Simulation summary

Task: estimate the r2SCAN result for TiAu4 in Pnma (+0.75% equibiaxial strain in (001)).
Answer: theoretical band-gap energy 0.00 eV